First-principles data

Task: estimate the r²SCAN+rVV10 result for Ta4AlC3 (0001)/Mg (0001).
Answer: interface separation energy 3.23 J/m^2, closest atomic contact across the interface 3.04 Å and Φ(Ta4AlC3) − Φ(Mg) 1.06 eV

Task: estimate the r²SCAN+rVV10 result for MgO2H2 (0001)/cubic GaN (110), coincidence cell 3.
Answer: interface separation energy 0.835 J/m^2, closest atomic contact across the interface 1.52 Å and interfacial dipole shift -3.10 eV

Q: What does r²SCAN+rVV10 give for OsAl2 (001)/TaON (100), coincidence cell 2?
A: The interface separation energy is 2.29 J/m^2, the closest atomic contact across the interface is 1.71 Å and the interfacial dipole shift is -1.49 eV.

Q: What does r²SCAN+rVV10 give for Ta5B6 (111)/SrAgP (10-10) (remark: this method failed a lab check: work of separation)?
A: The interface separation energy is 2.27 J/m^2.

Q: What does r²SCAN+rVV10 give for GaSb (110)/NaTmS2 (0001)?
A: The interface separation energy is 0.205 J/m^2, the closest atomic contact across the interface is 3.05 Å and the interfacial dipole shift is 0.779 eV.

Task: estimate the r²SCAN+rVV10 result for La2BiO2 (101)/RbLaO2 (10-14) (remark: this method failed a lab check: work of separation).
Answer: interface separation energy 0.787 J/m^2

Task: estimate the r²SCAN+rVV10 result for YPt3 (100)/Bi2O2Se (101) (remark: this method failed a lab check: work of separation).
Answer: interface separation energy 1.84 J/m^2

Q: What does r²SCAN+rVV10 give for Sb (0001)/olivine-type Mg2SiO4 (100) (remark: this method failed a lab check: a work of adhesion's change between two substrates)?
A: The work of interfacial separation per unit area is 0.380 J/m^2, the effective work of adhesion min(W_sep, 2γ_metal) is 0.384 J/m^2 and the contact angle θ is 73.8 °.

Q: What does r²SCAN+rVV10 give for Fm-3m Au(111) on Pnma BiCuS2(100), fit 2 (remark: this method failed a lab check: work of separation)?
A: The interface separation energy is 1.22 J/m^2.

Task: estimate the r²SCAN+rVV10 result for SiC (111)B (F-43m)/Sc2O2S (0001).
Answer: interface separation energy 1.29 J/m^2, closest atomic contact across the interface 1.70 Å and interfacial dipole shift 1.68 eV

Q: What does r²SCAN+rVV10 give for P63/mmc C(0001) on P4/mmm CoPt(100)?
A: The interface separation energy is 0.840 J/m^2, the closest atomic contact across the interface is 2.39 Å and the Φ(C) − Φ(CoPt) is -0.271 eV.

Q: What does r²SCAN+rVV10 give for YNbO4 (22-1)/GaSe (0001) (P63/mmc)?
A: The interface separation energy is 0.324 J/m^2, the closest atomic contact across the interface is 2.83 Å and the interfacial dipole shift is 0.138 eV.

Q: What does r²SCAN+rVV10 give for BaPd (010)/cubic TaN (100), coincidence cell 2?
A: The interface separation energy is 0.917 J/m^2, the closest atomic contact across the interface is 2.75 Å and the Φ(BaPd) − Φ(TaN) is -0.957 eV.

Q: What does r²SCAN+rVV10 give for R3m MoS2(0001) on P63mc CdSe(10-10)?
A: The interface separation energy is 0.262 J/m^2, the closest atomic contact across the interface is 3.32 Å and the interfacial dipole shift is -0.118 eV.

Q: What does r²SCAN+rVV10 give for LaGa2 (0001)/bcc W (111), coincidence cell 2?
A: The interface separation energy is 4.15 J/m^2, the closest atomic contact across the interface is 2.64 Å and the Φ(LaGa2) − Φ(W) is -0.0934 eV.

Task: estimate the r²SCAN+rVV10 result for Tl (0001)/rock salt-type HfN (001).
Answer: work of interfacial separation per unit area 1.35 J/m^2, effective work of adhesion min(W_sep, 2γ_metal) 0.938 J/m^2, contact angle θ 0 ° and interfacial distance 2.91 Å

Task: estimate the r²SCAN+rVV10 result for tetragonal HfO2 (001)/AlInN2 (100) [wurtzite (11-20)].
Answer: interface separation energy 2.48 J/m^2, closest atomic contact across the interface 1.77 Å and interfacial dipole shift 0.318 eV

Task: estimate the r²SCAN+rVV10 result for Fm-3m PbS(100) on Pm-3m BaSnO3(100).
Answer: interface separation energy 1.67 J/m^2, closest atomic contact across the interface 2.55 Å and interfacial dipole shift -0.131 eV

Task: estimate the r²SCAN+rVV10 result for NiGe (001)/KNdS2 (10-14) (remark: this method failed a lab check: work of separation).
Answer: interface separation energy 0.765 J/m^2

Task: estimate the r²SCAN+rVV10 result for bcc W (110)/Nb5Se4 (110).
Answer: interface separation energy 2.47 J/m^2, closest atomic contact across the interface 2.48 Å and Φ(W) − Φ(Nb5Se4) 1.09 eV

Q: What does r²SCAN+rVV10 give for Re (0001)/Ga-terminated 211 MAX-type Ti2GaC (0001)?
A: The work of interfacial separation per unit area is 4.03 J/m^2, the effective work of adhesion min(W_sep, 2γ_metal) is 4.03 J/m^2, the contact angle θ is 75.0 ° and the interfacial distance is 2.18 Å.

Task: estimate the r²SCAN+rVV10 result for Cu (100)/Cu2WS4 (001) (remark: this method failed a lab check: work of separation).
Answer: interface separation energy 0.887 J/m^2

Task: estimate the r²SCAN+rVV10 result for CaNb2O6 (100)/AlGa3N4 (010) [wurtzite (11-20)].
Answer: interface separation energy 1.25 J/m^2, closest atomic contact across the interface 1.86 Å and interfacial dipole shift -3.70 eV

Q: What does r²SCAN+rVV10 give for TaO2 (100)/Ru (0001)?
A: The interface separation energy is 2.23 J/m^2, the closest atomic contact across the interface is 2.06 Å and the Φ(TaO2) − Φ(Ru) is -0.448 eV.

Task: estimate the r²SCAN+rVV10 result for monoclinic MoO2 (10-1)/Co2Si (001).
Answer: interface separation energy 2.11 J/m^2, closest atomic contact across the interface 1.74 Å and Φ(MoO2) − Φ(Co2Si) 1.35 eV

Task: estimate the r²SCAN+rVV10 result for Fm-3m ThP(100) on Fm-3m Cu(110), fit 4.
Answer: interface separation energy 2.07 J/m^2, closest atomic contact across the interface 2.32 Å and Φ(ThP) − Φ(Cu) -1.62 eV

Q: What does r²SCAN+rVV10 give for P63/mmc Cr2AlC(0001) on Fm-3m Pt(111)?
A: The interface separation energy is 6.23 J/m^2, the closest atomic contact across the interface is 2.63 Å and the Φ(Cr2AlC) − Φ(Pt) is -1.07 eV.

Task: estimate the r²SCAN+rVV10 result for VP (10-10)/Au (110), coincidence cell 2.
Answer: interface separation energy 2.06 J/m^2, closest atomic contact across the interface 2.44 Å and Φ(VP) − Φ(Au) -0.166 eV

Q: What does r²SCAN+rVV10 give for Nb3Si2 (111)/Ba2MgWO6 (111) (remark: this method failed a lab check: work of separation)?
A: The interface separation energy is 1.43 J/m^2.

Task: estimate the r²SCAN+rVV10 result for I4/mmm ZrAl3(101) on R3m GeTe(11-20) (remark: this method failed a lab check: work of separation).
Answer: interface separation energy 1.68 J/m^2

Q: What does r²SCAN+rVV10 give for ThCl4 (100)/Bi2Al4O9 (001)?
A: The interface separation energy is 0.642 J/m^2, the closest atomic contact across the interface is 2.37 Å and the interfacial dipole shift is 2.30 eV.

Task: estimate the r²SCAN+rVV10 result for R-3m Y2C(0001) on P63/mmc PtSb(10-10).
Answer: interface separation energy 2.30 J/m^2, closest atomic contact across the interface 2.83 Å and Φ(Y2C) − Φ(PtSb) -0.680 eV